## Si₀.₅Ge₀.₅(100)-(2×1) surface, each dimer atom capped by one H, etch step (*Ge)2(*SiH)GeH + H2O(g) → (*Ge)2GeH(OH) + *SiH2 (H2O breaking the Ge-Si dimer bond), 1.22 nm² cell
r2SCAN+rVV10 results
remark: one random arrangement of the alloy
germanium-oxygen distance in the transition-state geometry, for the bond that forms: 2.17 Å
silicon-hydrogen distance in the transition-state geometry, for the bond that forms: 2.30 Å
oxygen-hydrogen distance in the transition-state geometry, for the bond that breaks: 1.00 Å
germanium-silicon distance in the transition-state geometry, for the bond that breaks: 3.25 Å
lower bound for the TS imaginary mode (magnitude): 182 cm^-1